{"compound": "AlB6N4As3", "space_group": "Cm, No. 8", "method": "PET-MAD-S 1.6 (machine-learned potential)", "remark": "doubtful: it relaxed to a cell whose proportions differ from the given one's by over 8%", "shear modulus (Hill average) [GPa]": 93.03, "Young's modulus (Hill average) [GPa]": 218.6, "Poisson's ratio (Hill average)": 0.175, "longitudinal speed of sound in a polycrystal [km/s]": 7.327, "transverse speed of sound in a polycrystal [km/s]": 4.599, "elastic Debye temperature [K]": 698.6}